First-principles data

Within DFT-PBEsol, a neutral missing Mo atom in HfMoN2 (P-6m2) (32-atom cell, from the pure elements) is found to have an E_f of 0.19 eV. the B1 yttrium nitride(110) surface (10.4 Å film) was studied in DFT-PBEsol, where its electron affinity equals 2.42 eV. Within DFT (LDA), the (11-20) surface of WMoN2 (P3m1) (7.2 Å film) is found to have a surface energy γ of 1.74 J/m2. A free-standing 2D crystal of rhombohedral molybdenum disulfide (3 layers) was studied in DFT-r2SCAN (remark: doubtful), where its electron affinity equals 4.40 eV. As measured, MoS2 (P63/mmc) has an electron affinity of 4 eV. Within r2SCAN+rVV10, the PtNiSi2(010) surface (Pmc21) (5.8 Å film) is found to have a surface energy γ of 2.45 J/m2. Within MACE-MPA-0 (machine-learned potential), a Ga-for-Ge substitution in Ge3Si3N8 (P-6) (1 in 6) is found to have a substitution energy of 0.37 eV. the CaBe2As2(11-20) surface (P-3m1) (5.7 Å film) was studied in optB86b-vdW, where its calculated band gap equals 0.73 eV. Within PET-OMAD-S (machine-learned potential), the VTaC2(110) surface (P4/mmm) (6.5 Å film) is found to have a surface energy γ of 1.48 J/m2.